First-principles data

Crystal	System	Functional	Remark	Result
clean GaN (11-20) facet	reaction Mg (adatom) + Ga (top layer) → Mg (top layer) + Ga (adatom) (an adatom's exchange into the top layer), 1.14 nm² simulation cell	transition-state theory on rev-vdW-DF2//r2SCAN+rVV10	not checked against measurements	log10 of the rate constant of crossing the barrier in s⁻¹ (700 °C) 9.5; log10 of the rate constant of crossing the barrier in s⁻¹ (900 °C) 10.0; log10 of the rate constant of crossing the barrier in s⁻¹ (1100 °C) 10.4
otherwise clean Si(001)-2×1, with its top two layers of Ge	reaction Cl* + H* → HCl(g) (recombinative desorption) at neighbouring atoms of two dimers in one row (Ge-Cl and Ge-H), 2.36 nm² cell	transition-state theory on RPBE//r2SCAN+rVV10	r2SCAN+rVV10 missed its lab check on barriers; a state with two lone dangling bonds may have a lower, spin-polarized form; the products lie above the transition state	log10 of the rate constant of crossing the barrier in s⁻¹ (400 °C) 5.1; log10 of the rate constant of crossing the barrier in s⁻¹ (600 °C) 6.9; log10 of the rate constant of crossing the barrier in s⁻¹ (800 °C) 8.0; log10 of the rate constant of crossing the barrier in s⁻¹ (1000 °C) 8.8
low-cristobalite SiO2(101) with 4.9 single silanol groups per square nanometre	reaction O-Mo(NtBu)2(NMe2)* → O-MoH(NtBu)2* + MeN=CH2 (β-hydride elimination; following O-H* + Mo(NtBu)2(NMe2)2 → O-Mo(NtBu)2(NMe2)* + HNMe2; the grafted Mo is bonded to one O of the surface), 1.63 nm² simulation cell	transition-state theory on HSE06-D3(BJ)//r2SCAN+rVV10	not checked against measurements; the products lie above the transition state	log10 of the rate constant of crossing the barrier in s⁻¹ (100 °C) -17.3; log10 of the rate constant of crossing the barrier in s⁻¹ (200 °C) -11.0; log10 of the rate constant of crossing the barrier in s⁻¹ (300 °C) -6.8; log10 of the rate constant of crossing the barrier in s⁻¹ (400 °C) -3.9
H/Si(110) surface, H-covered everywhere but the reaction site	reaction Sb(CH3)3(g) → Sb(CH3)2* + CH3* (dissociative adsorption) at two bonded surface atoms (bare Si and bare Si), 1.25 nm² simulation cell	transition-state theory on RPBE//r2SCAN+rVV10	r2SCAN+rVV10 missed its lab check on barriers; its electronic state is in doubt	log10 of the rate constant of crossing the barrier in s⁻¹ (from the adsorbed state, 400 °C) 3.1; log10 of the rate constant of crossing the barrier in s⁻¹ (from the adsorbed state, 600 °C) 5.8; log10 of the rate constant of crossing the barrier in s⁻¹ (from the adsorbed state, 800 °C) 7.5
pristine (10-10) facet of β-phase Si3N4	etch step HCl(g) → Cl (on 1 Si) + H (on 1 N) (HCl splitting its H-Cl bond, starting over Si and N), lateral cell size: 1.32 nm²	transition-state theory on HSE06-D3(BJ)//r2SCAN+rVV10	not checked against measurements; a barrierless path may exist	log10 of the rate constant of crossing the barrier in s⁻¹ (from the adsorbed state, 25 °C) 10.3; log10 of the rate constant of crossing the barrier in s⁻¹ (from the adsorbed state, 250 °C) 11.2; log10 of the rate constant of crossing the barrier in s⁻¹ (from the adsorbed state, 600 °C) 11.7
otherwise clean Si(001)-2×1, with one P atom just under the site	reaction SiH2* → SiH* + H* (decomposition of an adsorbed fragment; the group's H moves to a surface Si atom that is bonded to its site) bridging neighbouring atoms of two dimers in one row (Si and Si), 2.36 nm² cell	transition-state theory on r2SCAN+rVV10	this method missed its lab check on barriers	log10 of the rate constant of crossing the barrier in s⁻¹ (400 °C) 6.2; log10 of the rate constant of crossing the barrier in s⁻¹ (600 °C) 7.8; log10 of the rate constant of crossing the barrier in s⁻¹ (800 °C) 8.8; log10 of the rate constant of crossing the barrier in s⁻¹ (1000 °C) 9.5
hydroxylated monoclinic HfO2(-111), with 2.3 terminal OH and 2.3 bridging OH per nm²	reaction O-H* + Si(nPr)Cl3 → O-Si(nPr)Cl2* + HCl (first ligand exchange), 1.31 nm² cell	transition-state theory on r2SCAN+rVV10	this method missed its lab check on barriers; a lower path may exist	log10 of the rate constant of crossing the barrier in s⁻¹ (from the start of the path, 100 °C) 5.7; log10 of the rate constant of crossing the barrier in s⁻¹ (from the start of the path, 200 °C) 7.1; log10 of the rate constant of crossing the barrier in s⁻¹ (from the start of the path, 300 °C) 8.0; log10 of the rate constant of crossing the barrier in s⁻¹ (from the start of the path, 400 °C) 8.6
otherwise H-covered Ge(110)	reaction Si2H5* → SiH* + SiH4(g) (elimination from an adsorbed fragment; the group's SiH3 leaves with one of its own H atoms) at two bonded surface atoms (Ge-Si2H5 and Ge-H), 1.36 nm² cell	transition-state theory on ωB97M-V//r2SCAN+rVV10	not checked against measurements; the products lie above the transition state	log10 of the rate constant of crossing the barrier in s⁻¹ (300 °C) -2.8; log10 of the rate constant of crossing the barrier in s⁻¹ (400 °C) -0.4; log10 of the rate constant of crossing the barrier in s⁻¹ (500 °C) 1.3
4H-SiC(0001) with single-bilayer steps and hydrogen passivation everywhere but the reaction site	reaction SiH3* + H* → SiH2* + H2(g) (elimination from an adsorbed fragment; the group's H leaves with the other site's H, and its Si atom bonds to that site) at an atom of a step's edge and the lower terrace's nearest (C-SiH3 and Si-H), 2.62 nm² simulation cell	transition-state theory on ωB97M-V//r2SCAN+rVV10	not checked against measurements; a lower path may exist	log10 of the rate constant of crossing the barrier in s⁻¹ (from the start of the path, 1100 °C) 1.3; log10 of the rate constant of crossing the barrier in s⁻¹ (from the start of the path, 1350 °C) 3.1; log10 of the rate constant of crossing the barrier in s⁻¹ (from the start of the path, 1600 °C) 4.4
clean AlAs(110)	reaction Bi (adatom) + As (top layer) → Bi (top layer) + As (adatom) (an adatom's exchange into the top layer), 1.36 nm² cell	transition-state theory on rev-vdW-DF2//r2SCAN+rVV10	not checked against measurements; a lower path may exist	log10 of the rate constant of crossing the barrier in s⁻¹ (400 °C) 0.7; log10 of the rate constant of crossing the barrier in s⁻¹ (550 °C) 2.8; log10 of the rate constant of crossing the barrier in s⁻¹ (700 °C) 4.3
clean Si(001)-2×1, with one Sn atom just under the site	reaction Si2H6(g) → Si2H5* + H* (dissociative adsorption) at the two atoms of one dimer (bare Si and bare Si), 2.36 nm² cell	transition-state theory on HSE06-D3(BJ)//r2SCAN+rVV10	r2SCAN+rVV10 missed its lab check on barriers	log10 of the rate constant of crossing the barrier in s⁻¹ (from the adsorbed state, 1000 °C) 11.2
α-phase Al2O3(0001) surface after hydroxylation, with an areal density of bridging OH of 15.3 nm⁻²	reaction O-SiMe3* + NH3 → O-H* + SiMe3(NH2) (inhibitor's displacement; following O-H* + SiMe3(NMe2) → O-SiMe3* + HNMe2; the grafted Si is bonded to one O of the surface), 1.37 nm² simulation cell	transition-state theory on r2SCAN+rVV10	not checked against measurements	log10 of the rate constant of crossing the barrier in s⁻¹ (from the adsorbed state, 300 °C) -8.2; log10 of the rate constant of crossing the barrier in s⁻¹ (from the adsorbed state, 400 °C) -5.3
clean AlAs (110) facet	reaction Si (adatom) + Al (top layer) → Si (top layer) + Al (adatom) (an adatom's exchange into the top layer), 1.36 nm² simulation cell	transition-state theory on r2SCAN+rVV10	not checked against measurements; a structure isn't fully relaxed	log10 of the rate constant of crossing the barrier in s⁻¹ (400 °C) 2.6; log10 of the rate constant of crossing the barrier in s⁻¹ (550 °C) 4.5; log10 of the rate constant of crossing the barrier in s⁻¹ (700 °C) 5.8
uncovered Cu(111) surface	reaction WCl5 → WCl4* + Cl* (dissociative adsorption), 0.88 nm² simulation cell	transition-state theory on r2SCAN+rVV10	this method missed its lab check on barriers	log10 of the rate constant of crossing the barrier in s⁻¹ (from the adsorbed state, 100 °C) 9.6; log10 of the rate constant of crossing the barrier in s⁻¹ (from the adsorbed state, 200 °C) 10.3; log10 of the rate constant of crossing the barrier in s⁻¹ (from the adsorbed state, 300 °C) 10.7; log10 of the rate constant of crossing the barrier in s⁻¹ (from the adsorbed state, 400 °C) 11.0
amorphous InGaZnO4 with a surface OH concentration of 6.9 per nm²	reaction O-H* + O-Si(SiCl3)Cl2* → (O)2Si(SiCl3)Cl* + HCl (later ligand exchange; following O-H* + Si2Cl6 → O-Si(SiCl3)Cl2* + HCl; the grafted Si is bonded to one O of the surface; SiCl3 = trichlorosilyl), 1.16 nm² simulation cell	transition-state theory on r2SCAN+rVV10	this method missed its lab check on barriers; may be largely strain; one patch of a glass that a learned potential made	log10 of the rate constant of crossing the barrier in s⁻¹ (100 °C) 7.9; log10 of the rate constant of crossing the barrier in s⁻¹ (200 °C) 8.9; log10 of the rate constant of crossing the barrier in s⁻¹ (300 °C) 9.5; log10 of the rate constant of crossing the barrier in s⁻¹ (400 °C) 10.0